Calculated properties

Task: estimate the PBEsol result for the tetragonal InSnBi (100) surface (space group I4mm) (film thickness 9.0 Å).
Answer: E_vac − EF 4.00 eV

Task: estimate the HSE06 result for orthorhombic SrScCuTe₃ (space group Cmcm).
Answer: volume 27.9 A^3/atom

Q: What does PET-OMat-S (machine-learned potential) give for orthorhombic CrAsTe (space group Pca2₁)?
A: The B0 is 71 GPa.

Task: estimate the r2SCAN+SOC result for the monoclinic PtPd₃Ag₂ (100) surface (space group P2₁/m) (film thickness 7.9 Å).
Answer: mean density of states in a window of roughly ±0.2 eV centred on EF 0.991 states/eV per atom

Task: estimate the optB88-vdW result for monoclinic TaSn₃S₄Se₄ (space group P2/m).
Answer: mean density of states in a window of roughly ±0.4 eV centred on EF 0.176 states/eV per atom

Q: What does optB88-vdW give for the monoclinic ordered In₀.₅Al₀.₅S (100) surface (space group C2) (film thickness 10.0 Å)?
A: The EA is 3.31 eV.

Task: estimate the HSE06 result for hexagonal TiPdIn (space group P6₃/mmc) (remark: doubtful: it includes the strain energy of another functional's geometry).
Answer: ΔHf -0.55 eV per atom

Task: estimate the HSE06 result for the (010) surface of Pb3S2Se (space group P21/m) (9.0 Å film) (remark: doubtful: the cells may differ in a second way, such as a distortion that only some of them made, so their differences needn't come from the stated change).
Answer: EA 3.33 eV

Task: estimate the HSE06 result for an In substitutional on Ge (In_{Ge}) (site 4 of 4) in triclinic Ge₄C (space group P1̄) (1 out of 24).
Answer: mean density of states in a window of roughly ±0.4 eV centred on EF 0.057 states/eV per atom

Task: estimate the LDA result for the orthorhombic MnFe₄Ni (010) surface (space group Amm2) (film thickness 5.7 Å).
Answer: net spin moment 2.12 Bohr magnetons per atom

Q: What does PBEsol give for orthorhombic Ni₅Pd₃Cu₄Sn₄ (space group Pmmm)?
A: The ΔHf is -0.20 eV per atom.

Q: What does r2SCAN give for a Mn substitutional on Cd (Mn_{Cd}) (site 2 of 3) in trigonal ordered Mg₀.₅Cd₀.₅S (space group P3m1) (1 out of 9)?
A: The unit-cell parameter a is 4.082 Å, the c-axis length is 19.81 Å, the average distance from the impurity site to the 4 nearest atoms is 2.419 Å and the relative change in mean atomic volume is -0.864 %.

Q: What does r2SCAN give for the rhombohedral RaRhF₆ (112̄0) surface (space group R3̄m) (film thickness 11.4 Å)?
A: The IP is 7.25 eV.

Q: What does PET-OMat-S+D3(BJ) (machine-learned potential) give for a neutral Ga-on-Cu antisite in CuCd2GaTe4 (space group I-42m) (32-atom cell, from the pure elements)?
A: The ΔEf is 0.73 eV.

Q: What does HSE06 give for a neutral Se interstitial in Pb3SnSSe3 (space group Amm2) (32-atom cell) (remark: doubtful: the cells may differ in a second way, such as a distortion that only some of them made, so their differences needn't come from the stated change)?
A: The calculated widest band gap in the vicinity of the Fermi level is 0.296 eV and the calculated energy separation between the highest filled and lowest empty states is 0.296 eV.

Q: What does r2SCAN give for an In substitutional on Al (In_{Al}) in A15 Mo₃Al (1 out of 8)?
A: The mean density of states in a window of roughly ±0.4 eV centred on EF is 0.435 states/eV per atom.

Task: estimate the HSE06 result for a thin film exposing the (010) face of CdGeN₂ (approximately 14 Å thick, indexed in the ordered unit cell, with Mg on the outermost Cd sites).
Answer: calculated direct band gap 2.319 eV

Q: What does AM05 give for a neutral S-site vacancy (V_{S}) (next to 4 Zn) in monoclinic ordered Hg₀.₂Zn₀.₈S₀.₄Te₀.₆ (space group Cm) (30-atom supercell, referenced to the pure elements) (remark: doubtful: it includes the strain energy of another functional's geometry)?
A: The ΔEf is 3.61 eV.

Q: What does LDA give for a neutral Zn-site vacancy (V_{Zn}) in cubic Pd₂AgZn (space group Fm3̄m) (32-atom supercell, referenced to the pure elements) (remark: doubtful: it includes the strain energy of another functional's geometry)?
A: The ΔEf is 2.83 eV.

Task: estimate the rMS-RPBEl result for the tetragonal Mg₂Pt (101) surface (space group I4/mcm) (film thickness 18.9 Å) (remark: doubtful).
Answer: mean density of states in a window of roughly ±0.2 eV centred on EF 0.326 states/eV per atom

Q: What does HSE06 give for the monoclinic La₂YScO₆ (010) surface (space group P2₁/c) (film thickness 5.9 Å)?
A: The calculated direct band gap is 4.400 eV.

Q: What does PBEsol give for the (10-10) surface of HfPo (space group P63/mmc) (6.4 Å film)?
A: The mean density of states in a window of roughly ±0.2 eV centred on EF is 0.437 states/eV per atom.

Task: estimate the r2SCAN-L result for a neutral Te-site vacancy (V_{Te}) (next to 3 Mg and 1 Zn) in trigonal MgBeZn₂Te₄ (space group P3m1) (32-atom supercell, referenced to the pure elements) (remark: doubtful: it includes the strain energy of another functional's geometry).
Answer: ΔEf 3.24 eV

Task: estimate the HSE06 result for the (001) surface of Zr2MoSi6 (space group C222) (6.7 Å film).
Answer: E_vac − EF 3.37 eV